DFT results

1. NaAsTe2 [C2/c]: HSE calculated minimum direct band gap 1.28 eV, crystallographic density D_x 4.61 g/cm3
2. LaCu6P2 [P4/mmm]: PBEsol, at 300 K with vibrations PBEsol volume at 300 K including vibrational effects 14.36 Å³ per atom
3. Bi4 Te1 Th1 [P4/nmm]: vdW-DF-cx net magnetic moment μ 0.0 Bohr magnetons per atom
4. Cd1 Rb1 Sc1 Se3 [Cmcm]: r2SCAN+rVV10 net magnetic moment μ 0.0 Bohr magnetons per atom
5. B2 K3 Pd6 [R-3m]: r²SCAN mean atomic volume 20 Å³ per atom
6. Ba2PdAl7 [P4mm]: r²SCAN ΔH_f -0.4 eV per atom
7. B2 Nb2 Ru1 [P4/mbm]: r²SCAN net magnetic moment μ 0.0 Bohr magnetons per atom
8. Ga2 Pt2 Sr1 [P4/nmm], wavelength: 633, thickness: 10: r2SCAN, from the optical spectrum free-carrier plasma frequency ω_p 4.67 eV
9. RbWO2F2 [P4/mmm]: r2SCAN+rVV10 spectral width of the transparent region above the lowest plasmon frequency 1.82 eV, width of the photon-energy range with indefinite permittivity 1.97 eV, chroma in the L*a*b* color space 82, L* 67, a* (redness/greenness) 18, b* color value (+ yellow, − blue) 80
10. As1 Ge2 Te1 Ti2 [P4mm]: r²SCAN net magnetic moment μ 0.0 Bohr magnetons per atom
11. Cs2K8U5O20 [C2/m]: r2SCAN+rVV10 net magnetic moment μ 0.0 Bohr magnetons per atom
12. Ge1 Sn1 Yb1 [Cmcm]: r²SCAN crystallographic density D_x 8.42 g/cm3, E_hull (compound itself excluded from the hull) 64 meV per atom, cohesive energy 3.58 eV per atom, D(E_F) 0.85 per eV per atom